Compound & Symmetry & Case & Method & Remark & Result \\
\hline
Ti2WCo & P4/mmm & neutral Co vacancy, 32-atom cell & r2SCAN+rVV10 & - & N(E) within ~0.4 eV of E$_{F}$ 0.863 states/eV per atom; degree of spin polarisation around E$_{F}$ 5.77 %; highest spin magnetic moment among all atomic sites 1.237 μ_B \\
MgScPd4Ga2 & P4/mmm & Cu substituting for Pd, 1 in 16 & r²SCAN & - & N(E) within ~0.4 eV of E$_{F}$ 0.420 states/eV per atom \\
Sc2PBi & P63/mmc & Sb substituting for Bi, 1 in 8 & PET-OMat-S (machine-learned potential) & - & ΔE$_{sub}$ -0.5 eV \\
CdHgZnSe3 & Cm & (010) surface, 10.5 Å film & HISS & - & calculated energy band gap 2.2 eV \\
Rb$_{2}$HOCl & P2$_{1}$/m & - & sX-LDA & - & effective mass of electrons 0.43 m0 \\
LaY2ScIn4 & R-3m & (11-20) surface, 13.1 Å film & PBEsol & - & work function Φ 3.5 eV \\
(10-10)-oriented ScZr$_{2}$N$_{3}$ surface & P-3m1 & 5.5 Å thick film & HSE06 & - & N(E) within ~0.2 eV of E$_{F}$ 0.346 states/eV per atom \\
Ti2Pt3Cu3 & R32 & - & PET-OMat-S (machine-learned potential) & - & elastic stiffness constant C$_{44}$ 57.95 GPa; ν$_{H}$ 0.355; polycrystalline P-wave velocity 4.318 km s⁻¹; transverse wave speed c$_{T}$ in a polycrystalline solid 2.049 km s⁻¹; Debye temperature from elastic constants 281.1 K \\
(100)-oriented Cu$_{2}$NiO$_{3}$ surface & Pmmn & 7.9 Å thick film & r²SCAN & not the ground state & highest spin magnetic moment among all atomic sites 1.642 μ_B \\
(10-10)-oriented HfMoAs surface & P-62m & 12.2 Å thick film & PBEsol & - & N(E) within ~0.2 eV of E$_{F}$ 0.592 states/eV per atom \\
Rb2NaNbOF5 & I4mm & neutral Rb vacancy, 30-atom cell & r2SCAN+D3(BJ) & doubtful: the average over energy may be far from the value at the Fermi level itself, and can even change the other way & N(E) within ~0.4 eV of E$_{F}$ 0.288 states/eV per atom \\
(010)-oriented Zr$_{2}$S$_{3}$ surface & C2/m & 5.4 Å thick film & r2SCAN+SOC & doubtful: it includes the strain energy of another functional's geometry & surface energy σ 0.7 J/m² \\
YTi$_{2}$Rh$_{3}$ & P4/mmm & - & HSE06 & doubtful: it includes the strain energy of another functional's geometry & formation energy -1.0 eV per atom \\
BaZn$_{2}$AlSn & I4mm & indium dopant on an aluminum site ($\mathrm{In_{Al}}$), site fraction 1/5 & vdW-DF3-opt1 & doubtful: it includes the strain energy of another functional's geometry & ΔE$_{sub}$ -0.1 eV \\
(100)-oriented LaNiRuGe$_{2}$ surface & I-4m2 & 8.1 Å thick film & PBEsol & doubtful: the cells may differ in a second way, such as a distortion that only some of them made, so their differences needn't come from the stated change & work function Φ 4.1 eV \\
ScZrTi$_{2}$P$_{2}$ & I4mm & arsenic dopant on a phosphorus site ($\mathrm{As_{P}}$) (next to 4 Sc, 4 Ti and 1 Zr), site fraction 1/10 & r2SCAN+SOC & doubtful: it includes the strain energy of another functional's geometry & ΔE$_{sub}$ 0.4 eV \\
(100)-oriented NbNi$_{8}$ surface & I4/mmm & 15.0 Å thick film & r²SCAN & doubtful & surface energy σ 2.5 J/m² \\
La3Cu2Zn7 & C2/m & (100) surface, 8.8 Å film & PBEsol & - & N(E) within ~0.2 eV of E$_{F}$ 0.749 states/eV per atom \\
Heusler ScCu2Ga & Fm-3m & (110) surface, 6.5 Å film & PET-OMAD-S (machine-learned potential) & - & surface energy σ 1.4 J/m² \\
Y$_{4}$Se$_{3}$O$_{2}$ & C2/m & sulfur dopant on a selenium site ($\mathrm{S_{Se}}$) (6-fold site), site fraction 1/9 & PBEsol & - & ΔE$_{sub}$ -0.7 eV \\
Sr$_{4}$RhAu & P4/mmm & - & PBEsol & - & volume per atom 33 Å³/atom \\
RhSi$_{3}$As$_{2}$ & P1 & palladium dopant on a rhodium site ($\mathrm{Pd_{Rh}}$) (site 2 of 2), site fraction 1/6 & r2SCAN+rVV10 & doubtful: it includes the strain energy of another functional's geometry & ΔE$_{sub}$ 1.1 eV \\
Pt$_{5}$AuZn$_{2}$ & Pbam & neutral zinc-on-platinum antisite defect ($\mathrm{Zn_{Pt}}$) (site 3 of 3), cell size N$_{atoms}$ = 32 & HSE06 & - & N(E) within ~0.4 eV of E$_{F}$ 0.523 states/eV per atom \\
(100)-oriented SnSe$_{3}$ surface & P2$_{1}$/m & 11.1 Å thick film & HSEsol & - & calculated energy band gap 0.5 eV \\